Calculated properties

Compound & Space group & Method & Result \\
\hline
AgYSeS & R-3m & DFT-r2SCAN & nearest neighbours (Y–S) 2.67 Å; nearest neighbours (Ag–Se) 2.73 Å \\
AcCe2Na3Te6 & C2/m & r2SCAN+rVV10 & nearest neighbours (Ce–Te) 3.20 Å; nearest neighbours (Na–Te) 3.21 Å; nearest neighbours (Ac–Te) 3.30 Å \\
SnMnK2Te4 & I-42m & r2SCAN+rVV10 & nearest neighbours (Sn–Te) 2.77 Å; nearest neighbours (Mn–Te) 2.78 Å; nearest neighbours (K–K) 3.60 Å \\
Ni(NO3)2·6H2O & P-1 & r2SCAN+U+rVV10 & nearest neighbours (H–O) 0.97 Å; nearest neighbours (N–O) 1.24 Å; nearest neighbours (Ni–O) 2.02 Å \\
Na2Lu3Te4O12I3 & P2/c & DFT-r2SCAN & nearest neighbours (Te–O) 1.89 Å; nearest neighbours (Na–O) 2.25 Å; nearest neighbours (Lu–O) 2.27 Å; nearest neighbours (Na–I) 3.29 Å \\
InAgTlCl6 & C2 & r2SCAN+rVV10 & nearest neighbours (In–Cl) 2.46 Å; nearest neighbours (Ag–Cl) 2.47 Å; nearest neighbours (Tl–Cl) 3.08 Å \\
Sn2In4Ba3 & C2/m & DFT-r2SCAN & nearest neighbours (In–In) 2.83 Å; nearest neighbours (In–Sn) 2.88 Å; nearest neighbours (Ba–In) 3.56 Å \\
Rb4InGe3Br12 & Im-3m & r2SCAN+rVV10 & nearest neighbours (Ge–Br) 2.71 Å; nearest neighbours (In–Br) 2.78 Å; nearest neighbours (Rb–Br) 3.88 Å \\
InNa2RbBr6 & R3 & r2SCAN+rVV10 & nearest neighbours (In–Br) 2.70 Å; nearest neighbours (Na–Br) 2.87 Å; nearest neighbours (Rb–Br) 3.26 Å \\
CaScSi3O9H & P-1 & DFT-r2SCAN & nearest neighbours (H–O) 1.00 Å; nearest neighbours (Si–O) 1.61 Å; nearest neighbours (Sc–O) 2.04 Å; nearest neighbours (Ca–O) 2.31 Å \\
Cu2Sr2TeO6Br2 & P21/c & r2SCAN+U & nearest neighbours (Te–O) 1.92 Å; nearest neighbours (Cu–O) 1.94 Å; nearest neighbours (Sr–O) 2.48 Å; nearest neighbours (Cu–Br) 2.99 Å \\
SnIn3La2Te6 & C2/m & r2SCAN+rVV10 & nearest neighbours (La–Te) 3.19 Å; nearest neighbours (Sn–Te) 3.20 Å; nearest neighbours (In–Te) 3.25 Å \\
Zr4InSiC2 & P-6m2 & DFT-r2SCAN & nearest neighbours (Zr–C) 2.29 Å; nearest neighbours (Zr–Si) 2.86 Å; nearest neighbours (Zr–In) 3.17 Å \\
MgSrGe & Pnma & DFT-r2SCAN & nearest neighbours (Mg–Ge) 2.80 Å; nearest neighbours (Sr–Ge) 3.25 Å \\
TlInNpCl6 & P42nm & r2SCAN+U & nearest neighbours (Np–Cl) 2.61 Å; nearest neighbours (In–Cl) 3.11 Å; nearest neighbours (Tl–Cl) 3.18 Å \\
CsNiP3O9 & R3 & r2SCAN+U & nearest neighbours (P–O) 1.48 Å; nearest neighbours (Ni–O) 2.05 Å; nearest neighbours (Cs–O) 3.03 Å \\
La2Ga3Ge2 & C2/m & DFT-r2SCAN & nearest neighbours (Ga–Ga) 2.46 Å; nearest neighbours (Ga–Ge) 2.53 Å; nearest neighbours (La–Ge) 3.16 Å \\
Co2LiP3O10 & P21/m & r2SCAN+U & nearest neighbours (P–O) 1.50 Å; nearest neighbours (Li–O) 1.98 Å; nearest neighbours (Co–O) 2.06 Å \\
Ru5MoZr2B2 & P4/mbm & DFT-r2SCAN & nearest neighbours (Ru–B) 2.22 Å; nearest neighbours (Mo–Ru) 2.64 Å; nearest neighbours (Zr–B) 2.70 Å \\
UMgNaCl6 & P-31c & r2SCAN+U & nearest neighbours (Mg–Cl) 2.52 Å; nearest neighbours (U–Cl) 2.78 Å; nearest neighbours (Na–Cl) 2.87 Å \\
Mo2CoSb2O10 & C2/c & r2SCAN+U & nearest neighbours (Mo–O) 1.70 Å; nearest neighbours (Sb–O) 1.97 Å; nearest neighbours (Co–O) 2.06 Å \\
MoCs2I5Br & I4mm & r2SCAN+U+rVV10 & nearest neighbours (Mo–Br) 2.63 Å; nearest neighbours (Mo–I) 2.81 Å; nearest neighbours (Cs–I) 3.87 Å \\
UMnRbS3 & Cmcm & r2SCAN+rVV10 & nearest neighbours (Mn–S) 2.35 Å; nearest neighbours (U–S) 2.77 Å; nearest neighbours (Rb–S) 3.33 Å \\
UCaS3 & Pnma & DFT-r2SCAN & nearest neighbours (U–S) 2.73 Å; nearest neighbours (Ca–S) 2.81 Å \\
boyleite (ZnSO4·4H2O) & - & r2SCAN+rVV10 & nearest neighbours (H–O) 0.97 Å; nearest neighbours (S–O) 1.47 Å; nearest neighbours (Zn–O) 2.05 Å \\
calcium metagermanate garnet & - & DFT-r2SCAN & nearest neighbours (Ge–O) 1.73 Å; nearest neighbours (Ca–O) 2.29 Å \\
MgHf2Zn3 & P4/mmm & DFT-r2SCAN & nearest neighbours (Mg–Zn) 2.82 Å; nearest neighbours (Hf–Zn) 2.88 Å \\
Ga4IrRh3Y2 & P-4m2 & DFT-r2SCAN & nearest neighbours (Rh–Ga) 2.42 Å; nearest neighbours (Ir–Ga) 2.47 Å; nearest neighbours (Y–Rh) 3.14 Å \\
Ir9Y2La & R-3m & DFT-r2SCAN & nearest neighbours (Ir–Ir) 2.63 Å; nearest neighbours (Y–Ir) 3.06 Å; nearest neighbours (La–Ir) 3.07 Å \\
C10H26Cl2MgN6O8 & P-1 & r2SCAN+rVV10 & nearest neighbours (H–O) 0.97 Å; nearest neighbours (N–H) 1.01 Å; nearest neighbours (H–C) 1.08 Å; nearest neighbours (C–O) 1.25 Å; nearest neighbours (N–C) 1.34 Å; nearest neighbours (Mg–O) 2.03 Å \\
Zr2PdS4 & Fd-3m & DFT-r2SCAN & nearest neighbours (Pd–S) 2.38 Å; nearest neighbours (Zr–S) 2.58 Å \\
CaLaPt & P4/mmm & DFT-r2SCAN & nearest neighbours (Ca–Pt) 2.92 Å; nearest neighbours (La–Pt) 2.92 Å \\